First-principles data

Q: What does HSE give for the (11-20) surface of Cd3S2Te (P3m1) (4.3 Å film)?
A: The conduction band minimum below the vacuum level is 3.35 eV.

Q: What does HSE give for Fe<sub>3</sub>CoNi<sub>12</sub> (No. 123)?
A: The formation energy is -0.22 eV atom⁻¹.

Task: estimate the HSE result for Nb<sub>4</sub>W<sub>3</sub>(010) (No. 8) (d<sub>slab</sub> = 8.0 Å) (remark: doubtful: it includes the strain energy of another functional's geometry).
Answer: surface energy 3.31 J m⁻²

Task: estimate the r2SCAN+rVV10+SOC result for the neutral Y<sub>Hf</sub> defect in Y<sub>2</sub>HfN<sub>3</sub> (No. 164) (24-atom cell, chemical potentials of the pure elements).
Answer: ΔE<sub>f</sub> 0.03 eV

Task: estimate the r2SCAN+rVV10 result for NaAgIn<sub>2</sub>Te<sub>4</sub>(100) (No. 121) (d<sub>slab</sub> = 9.6 Å).
Answer: conduction band minimum below the vacuum level 4.05 eV

Task: estimate the GGA-PBEsol result for Sc<sub>2</sub>Cu<sub>2</sub>Sn(110) (No. 65) (d<sub>slab</sub> = 3.9 Å).
Answer: surface energy 1.60 J m⁻²

Task: estimate the r²SCAN result for the S<sub>O</sub> defect (site 2 of 2) in 6H-BaFeO<sub>3</sub> (No. 194) (site fraction 1/18).
Answer: unit cell dimension a 5.699 Å, unit-cell parameter c 13.84 Å, ⟨d<sub>NN</sub>⟩ (dopant site, 2-fold coordination) 2.229 Å and change in average atomic volume 4.237 %

Task: estimate the r2SCAN+rVV10 result for the neutral Vac<sub>Mo</sub> defect (site 2 of 2) in Mo<sub>3</sub>VSe<sub>8</sub> (No. 187) (supercell size: 36 atoms).
Answer: mean outward relaxation of the nearest neighbours around the defect 0.004 Å and largest host-atom relaxation distance 0.091 Å

Task: estimate the GGA-PBEsol result for the neutral H<sub>i</sub> defect in Al<sub>2</sub>AsSb (No. 25) (supercell size: 48 atoms).
Answer: calculated maximum bandgap in the neighbourhood of the Fermi energy 0.351 eV and calculated gap between the highest occupied and lowest unoccupied levels 0.000 eV

Q: What does HISS give for Ti<sub>2</sub>Cu<sub>3</sub> (No. 139)?
A: The calculated band gap is 0.00 eV.

Q: What does WC give for Y<sub>2</sub>Rh<sub>2</sub>In(010) (No. 71) (d<sub>slab</sub> = 5.8 Å) (remark: doubtful: it includes the strain energy of another functional's geometry)?
A: The surface energy is 1.59 J m⁻².

Q: What does r²SCAN give for a (10-10) slab of CdO (cadmium monoxide) (No. 176) (d<sub>slab</sub> = 12.3 Å)?
A: The ionisation energy is 5.72 eV.

Task: estimate the GGA-PBEsol result for CoPt<sub>3</sub>Cu<sub>2</sub>(110) (No. 25) (d<sub>slab</sub> = 4.3 Å).
Answer: work function φ 5.44 eV

Task: estimate the HSE12s result for CaPt<sub>2</sub>GaSi(100) (No. 129) (d<sub>slab</sub> = 4.1 Å).
Answer: work function φ 3.75 eV

Task: estimate the HSE result for the neutral Pt<sub>Si</sub> defect (next to 2 Pt and 1 Si) in La<sub>3</sub>Pt<sub>2</sub>Si<sub>4</sub> (No. 12) (27-atom cell, chemical potentials of the pure elements) (remark: doubtful: it includes the strain energy of another functional's geometry).
Answer: ΔE<sub>f</sub> 0.25 eV

Task: estimate the r²SCAN result for the neutral Sn<sub>i</sub> defect in Sn<sub>2</sub>GeSi<sub>9</sub> (No. 1) (supercell size: 24 atoms).
Answer: calculated gap between the highest occupied and lowest unoccupied levels 0.000 eV